Computed values

LiO8 (R-3m) | r2SCAN+rVV10 | centroid of the phonon DOS 371 cm^-1 | first-moment Debye temperature 712 K | largest gap in the phonon spectrum 875 cm^-1 | phonon zero-point energy EZP 69.0 meV/atom | specific isochoric heat capacity cv at T = 298 K 1.32 J/g·K
ZnIn2Te2Se2 (C2) | r2SCAN+rVV10 and r2SCAN | single-crystal elastic constant C46 0.2 GPa
Hg3Rb2Se4 (Ibam) | r2SCAN+rVV10 | specific isochoric heat capacity cv at T = 298 K 0.202 J/g·K
Cs3AuO (P63/mmc) | r2SCAN+rVV10 and r2SCAN | vibrational frequency with the highest IR intensity 263 cm^-1 | infrared intensity IIR of the strongest IR-active phonon 887 km/mol | infrared intensity sum 1583 km/mol | ωLO,max 314 cm^-1
TiSn4O10 (P-1) | r²SCAN | shortest Ti–O distance 1.96 angstrom | shortest Sn–O distance 2.03 angstrom
Sr2ZnSb2 (Cmc21) | r2SCAN+rVV10 and r2SCAN (remark: signs depend on the cell's orientation) | piezoelectric modulus e15 -0.05 C/m2 | piezoelectric modulus e24 -0.26 C/m2 | piezoelectric modulus e31 -0.13 C/m2 | piezoelectric modulus e32 -0.55 C/m2 | piezoelectric modulus e33 0.91 C/m2
ordered W0.875Mo0.125Se2 (P-6m2), electrons as charge carriers | HSE06 with spin–orbit coupling | max. power factor/τ (T = 300 K) 16 ×10¹⁰ W/(m K² s) | max. power factor/τ (T = 600 K) 46 ×10¹⁰ W/(m K² s) | max. power factor/τ (T = 900 K) 76 ×10¹⁰ W/(m K² s)
Bi2GeO5 (Cm) | r²SCAN (remark: signs depend on the cell's orientation) | Pockels coefficient r11 -8.43 pm/V | Pockels coefficient r33 -6.72 pm/V | Pockels coefficient r42 -5.49 pm/V | Pockels coefficient r31 4.89 pm/V | Pockels coefficient r62 3.63 pm/V | Pockels coefficient r13 1.58 pm/V
Cu3PO4 (P-43m) | r2SCAN with spin–orbit coupling (remark: The undoped crystal's own electrons and holes change the coefficient by 10 μV/K or more up to 10²¹ per cm³ at 300 K, up to 10²¹ at 600 K and up to 10²¹ at 900 K, and the second set's often at heavier doping and lower temperature too. Those values, of which some even have their sign reversed, hang on the overlap, and on giving electrons and holes the same relaxation time. r2SCAN can close a real gap. HSE06 gives these bands a gap of 1.15 eV) | 300 K intrinsic carrier concentration 3.6e+20 cm^-3 | 600 K intrinsic carrier concentration 4.4e+20 cm^-3 | 900 K intrinsic carrier concentration 5.6e+20 cm^-3
Fe2BaP2 (I4/mmm) | r²SCAN | single-axis rms displacement u_rms (Ba, 0 K) 0.040 angstrom | single-axis rms displacement u_rms (Fe, 0 K) 0.042 angstrom | single-axis rms displacement u_rms (P, 0 K) 0.049 angstrom
Na3BiO(OH)4·2H2O (P-1), electrons as charge carriers | HSE06 with spin–orbit coupling | Seebeck coefficient S at T = 300 K and doping concentration 1e+18 cm⁻³ -630 uV/K | Seebeck coefficient S at T = 300 K and doping concentration 1e+19 cm⁻³ -431 uV/K | Seebeck coefficient S at T = 300 K and doping concentration 1e+20 cm⁻³ -234 uV/K | Seebeck coefficient S at T = 300 K and doping concentration 1e+21 cm⁻³ -52 uV/K
HgCdTe2 (Pmn21) | r2SCAN+rVV10 (remark: without LO-TO splitting) | highest-frequency Γ mode without LO–TO splitting 153 cm^-1
TiO (P-62m) | r2SCAN+U | dν/dP of the highest-wavenumber mode 4.6 cm-1/GPa | Gruneisen parameter of the highest phonon mode 1.53 | minimum mode Grüneisen parameter for frequencies at or above 50 cm-1 0.9 | elastic bulk modulus 190 GPa
In7GeIrO8 (F-43m) | HSE06 | ε∞ 6.13 | refractive index n 2.48 | Δn 0.000 | reflectance in the transparent region below the gap 0.180 | αe 39.5 Å³ per formula unit
AlRbSe2 (Fddd) | r2SCAN+rVV10 | rms displacement u_rms of Se along [100] at T = 298 K 0.130 angstrom | u_rms(Se) along b at 298 K 0.163 angstrom | rms displacement of Se along c at 298 K 0.157 angstrom
Ag3BO3 (silver(I) orthoborate) (R32) | r²SCAN | shortest B–O distance 1.37 angstrom | shortest Ag–O distance 2.18 angstrom
PdPr2BaO5 (P4/mbm), for T = 300 K | r²SCAN | cubic force at classical thermal amplitudes (% of harmonic) 15 | four-phonon share of heat-carrying phonon scattering in per cent 13 | 100 × κC/(κP + κC) 15
CuGdSrSe3 (Pnma) | r2SCAN+rVV10 and PBEsol | total (electronic + ionic) dielectric constant 15.5
YNaP2S6 (P-1) | r²SCAN | slope of the VB edge energy vs. temperature at T = 300 K in a fixed cell 0.49 meV/K | zero-point renormalization of the valence band maximum at fixed lattice parameters 124 meV | electron–phonon renormalisation of the valence band maximum at 300 K with fixed lattice parameters 225 meV
LiScSiO4 (Pnma) | r²SCAN | single-axis rms displacement u_rms (Li, 0 K) 0.094 angstrom | single-axis rms displacement u_rms (Sc, 0 K) 0.040 angstrom | single-axis rms displacement u_rms (Si, 0 K) 0.041 angstrom | single-axis rms displacement u_rms (O, 0 K) 0.055 angstrom
ZnInGaO4 (R3m) | r²SCAN (remark: without LO-TO splitting) | highest-frequency Γ mode without LO–TO splitting 648 cm^-1
NbO2 (niobium(IV) oxide) (I41/a) | r²SCAN | Nb-projected mean phonon frequency 239 cm^-1 | O-projected mean phonon frequency 429 cm^-1
Mo3WSe4S4 (P3m1), positive charge carriers (holes) | r2SCAN with spin–orbit coupling (remark: The undoped crystal's own electrons and holes change the coefficient by 10 μV/K or more up to 10¹⁸ per cm³ at 600 K and up to 10¹⁹ at 900 K, and the second set's often at heavier doping and lower temperature too. Those values hang on the gap, and on giving electrons and holes the same relaxation time. r2SCAN usually makes a gap too narrow. HSE06 gives these bands a gap of 0.90 eV) | Seebeck coefficient S at T = 600 K and doping concentration 1e+18 cm⁻³ 500 uV/K | Seebeck coefficient S at T = 600 K and doping concentration 1e+19 cm⁻³ 380 uV/K | Seebeck coefficient S at T = 600 K and doping concentration 1e+20 cm⁻³ 205 uV/K | Seebeck coefficient S at T = 600 K and doping concentration 1e+21 cm⁻³ 85 uV/K
ErPtSb (F-43m) | r²SCAN | ε∞ 18.4 | vibrational part of the static dielectric constant 1.49 | refractive index n 4.28 | Δn 0.000 | reflectance in the transparent region below the gap 0.386 | αe 14.2 Å³ per formula unit